Simulation summary

FeHfO6Sr2 (space group Fm-3m), under biaxial strain of +0.8% in the (001) plane by AM05 -> electronic DOS in a window of about ±0.2 eV centered on the Fermi energy 0.380 states/eV per atom, spin polarization ratio near the Fermi energy -99.74 %, largest single-site spin moment (m_max) 1.709 Bohr magnetons
AsPPt2Se6 (space group Cm), using the Ni2PAsSe6 cell parameters by TPSS -> electronic DOS in a window of about ±0.2 eV centered on the Fermi energy 0.512 states/eV per atom
Ge2InScTe5 (space group P3m1) by DFT (LDA) (remark: doubtful) -> electronic DOS in a window of about ±0.2 eV centered on the Fermi energy 0.152 states/eV per atom
C3NNb4 (space group Pm-3m) by DFT (PBEsol) -> electronic DOS in a window of about ±0.2 eV centered on the Fermi energy 0.371 states/eV per atom
AuIn3P4 (space group Pmmm) by DFT (r2SCAN) -> electronic DOS in a window of about ±0.2 eV centered on the Fermi energy 0.341 states/eV per atom
CaS3Sn (space group P4mm) by MS2 -> electronic DOS in a window of about ±0.2 eV centered on the Fermi energy 0.128 states/eV per atom
Al2NP (space group P-4m2) by WC -> electronic DOS in a window of about ±0.2 eV centered on the Fermi energy 0.099 states/eV per atom
PdNi2 (space group Immm) by DFT (PBEsol) -> electronic DOS in a window of about ±0.2 eV centered on the Fermi energy 1.608 states/eV per atom, mean Fermi speed 2.478 10⁵ m/s, spin polarization ratio near the Fermi energy -80.77 %, largest single-site spin moment (m_max) 0.724 Bohr magnetons, direction-averaged ωp 6.678 eV, direction-averaged ρλ 4.582 10⁻¹⁶ Ω m²
L10 MnPd by RPBE (remark: not the ground state) -> electronic DOS in a window of about ±0.2 eV centered on the Fermi energy 0.395 states/eV per atom, mean Fermi speed 6.108 10⁵ m/s, spin polarization ratio near the Fermi energy -35.49 %, largest single-site spin moment (m_max) 3.992 Bohr magnetons [measured: MnPd (CuAuI type, P4/mmm): ordered moment 4.4 μB (for Mn, 298 K, neutron diffraction)]
indium bismuthide (space group Pm-3m) by DFT (PBE) -> electronic DOS in a window of about ±0.2 eV centered on the Fermi energy 0.587 states/eV per atom, mean Fermi speed 11.64 10⁵ m/s
MnVAs2Br2 (space group Pm) by DFT (PBEsol) (remark: doubtful) -> electronic DOS in a window of about ±0.2 eV centered on the Fermi energy 0.421 states/eV per atom, spin polarization ratio near the Fermi energy 7.75 %
In3Ni2Pd (space group Cmmm), P = 6 GPa by DFT (r2SCAN) -> electronic DOS in a window of about ±0.2 eV centered on the Fermi energy 0.444 states/eV per atom
W3Mo (space group P2/m), +0.75% uniaxial strain along [100] by DFT (PBEsol) -> electronic DOS in a window of about ±0.2 eV centered on the Fermi energy 0.492 states/eV per atom, uniaxial stress (+ tensile, − compressive) 2.731 GPa
Bi2NbTe3 (space group P-3m1) by rev-vdW-DF2 (remark: doubtful: it relaxed to a cell whose proportions differ from the given one's by over 8%) -> electronic DOS in a window of about ±0.2 eV centered on the Fermi energy 1.375 states/eV per atom, C11 67.07 GPa, C12 61.23 GPa, C13 48.65 GPa, C33 44.98 GPa, C44 -47.26 GPa
HgSeSnTe (space group Pm), under biaxial strain of +0.8% in the (100) plane by vdW-DF (remark: doubtful: the k-mesh, or the interpolation on it, may be too coarse) -> electronic DOS in a window of about ±0.2 eV centered on the Fermi energy 0.367 states/eV per atom
CaSi2Tl2 (space group P4mm), under biaxial strain of +1% in the (110) plane by DFT (PBE) (remark: doubtful) -> electronic DOS in a window of about ±0.2 eV centered on the Fermi energy 0.271 states/eV per atom